Computed values

| Compound | Case | Functional | Remark | (-1/-2) charge transition level above the VBM of 4H-SiC [eV] | (-2/-3) charge transition level above the VBM of 4H-SiC [eV] |
|---|---|---|---|---|---|
| a Si vacancy with N in place of C beside it near the interface of SiO2 on the polar faces of 4H-SiC | 3.2 Å into the 4H-SiC from interface 1, the Si face, (0001), of 4H-SiC against SiO2 | HSE06 | one site in one model; this method missed its lab check | 2.12 | 2.77 |